DFT results

Crystal	Space group	Method	⟨d_NN⟩ (Mg site, 4-fold coordination) [Å]
Au₂MgSe₂SiTe₂	No. 5	PBEsol	2.843
GeLi₂MgS₂Se₂	No. 5	r²SCAN	2.540
Mg3BiClI2	Pm	r²SCAN	2.749